Compound	System	Method	Shortest W-Rh distance from the solute [Å]	Bader charge of the W solute [e]	Voronoi volume of the W solute [Å³]
W solute atom in the Σ9 (114)/[11̄0] symmetric tilt GB of face-centred cubic Rh	solute at its minimum-energy site, area per solute 1.23 nm²	r²SCAN	2.56	1.18	13.8